{"compound": "BaLa₃Sb₃S", "space_group": "P6̄m2, hexagonal", "system": "under 1.5 GPa", "method": "PBE", "change in volume [%]": -3.520}
{"compound": "Co2PdPtCu4", "space_group": "P4mm", "system": "at 15 GPa", "method": "PBE", "change in volume [%]": -7.290}
{"compound": "T′-La₂PdO₄", "system": "under 8 GPa", "method": "r2SCAN", "change in volume [%]": -5.182}
{"compound": "CdSnO₂ (cadmium tin oxide)", "space_group": "P4mm, tetragonal", "system": "under 1 GPa", "method": "PBE+D3(BJ)", "change in volume [%]": -3.068}
{"compound": "AgPd₃Zn₄ intermetallic", "space_group": "R3̄m, rhombohedral", "system": "under 6 GPa", "method": "PBEsol", "change in volume [%]": -3.634}
{"compound": "LaRh3", "space_group": "R-3m", "system": "at 6 GPa", "method": "PBEsol", "change in volume [%]": -3.265}
{"compound": "MoReS₂Te₂", "space_group": "P6̄m2, hexagonal", "system": "under 1.5 GPa", "method": "PBE+D3(BJ)", "change in volume [%]": -2.728}
{"compound": "IrAgCd₄Al₂ intermetallic", "space_group": "R3m, rhombohedral", "system": "under 5 GPa", "method": "PBEsol", "change in volume [%]": -5.830}
{"compound": "AgCuCl₂ (silver copper chloride)", "space_group": "R3m, rhombohedral", "system": "under 1.5 GPa", "method": "PBE", "change in volume [%]": -3.829}
{"compound": "Li₂SrSnS₄ (lithium strontium tin sulfide)", "space_group": "I4̄2m, tetragonal", "system": "under 3 GPa", "method": "PBEsol", "change in volume [%]": -6.226}
{"compound": "YSc₂Al₂N₅ (yttrium scandium aluminum nitride)", "space_group": "R3m, rhombohedral", "system": "under 6 GPa", "method": "PBE", "change in volume [%]": -2.791}
{"compound": "Hf₂WSiC₄", "space_group": "P3m1, trigonal", "system": "under 2 GPa", "method": "r2SCAN", "change in volume [%]": -1.047}
{"compound": "Sn₂GeSe₆", "space_group": "P3̄1m, trigonal", "system": "under 3 GPa", "method": "PBE+D3(BJ)", "change in volume [%]": -7.817}
{"compound": "GeSi₄C₅", "space_group": "R3m, rhombohedral", "system": "under 3 GPa", "method": "rev-vdW-DF2", "change in volume [%]": -2.119}
{"compound": "NaBiTi2O6", "space_group": "P4mm", "system": "at 2 GPa", "method": "LDA", "change in volume [%]": -1.710}
{"compound": "TiTaW2N4", "space_group": "P3m1", "system": "at 6 GPa", "method": "PBE", "change in volume [%]": -2.378}